DFT results

tetragonal (P42/nmc) HfO2 with Al on 12.5% of the cation sites and Ta on 12.5% of the cation sites, stress-free, one quasi-random Hf24Al4Ta4O64 cell by r2SCAN+rVV10 (remark: the tetragonal cell is distorted, and is tetragonal only on average) => crystal volume per cation-sublattice site 32.77 Å^3
wurtzite AlN doped with 41.7% Sc on the cation sites, with the dopants aligned in continuous columns along the c axis, free of stress, Al28Sc20N48 per cell, easiest unconstrained route found for 180° polarization switching in 48 formula units by r2SCAN+rVV10 => V‡ per cation site 23.21 Å^3, c/a ratio at the transition state 1.396, theoretical energy gap (at the transition state) 2.04 eV